- Zr$_2$AlN MAX phase: r²SCAN 300 K resistivity of 8-nm-wide square nanowires from r2SCAN, corrected for spin-orbit interaction where applicable 37.7 μΩ cm, electron transport relaxation time τ$_{tr}$ at 300 K (Drude model, r2SCAN, incl. any SOC correction) 11.9 fs, ρ$_{ph}$(77 K) from Ziman's formula (r2SCAN, with any SOC correction) 2.69 μΩ cm, bare plasma frequency from the r2SCAN functional, after any correction for spin-orbit effects 4.08 eV, phonon-limited TCR at 300 K (r2SCAN, including any SOC correction) 0.401 % per K, resistivity anisotropy ρ$_{max}$/ρ$_{min}$ 1.34
- MgSnSb2 (space group I-42d): r²SCAN electronic dielectric permittivity ε$_{el}$ (r2SCAN meta-GGA) 11.88
- Th$_2$Se$_5$ (space group No. 60): r2SCAN+rVV10 density ρ 8.35 g/cm³, signed distance to the hull of all other phases (positive above) -31 meV per atom, cohesive energy 5.54 eV atom⁻¹; vs observed: Th2Se5 (tetragonal, P42/nmc): density = 8.34 g/cm³ (calculated from X-ray cell)
- KBi2 (space group Fd-3m): r²SCAN volume per atom 36 Å³ per atom